First-principles data

* Sn3S5Se (P31m), atomically thin sheet, 1L: rVV10 cleavage energy Ecl 0.4 J/m2
* Au3TlO6 (C2/m), atomically thin sheet, N = 2 layers: rVV10 cleavage energy Ecl 0.6 J/m2
* PtHf2Se4Te2 (Cm), atomically thin sheet, 1L: r2SCAN+D3(BJ) cleavage energy Ecl 0.4 J/m2
* WTa3Se8 (Cm), atomically thin sheet, N = 2 layers: rVV10 cleavage energy Ecl 0.5 J/m2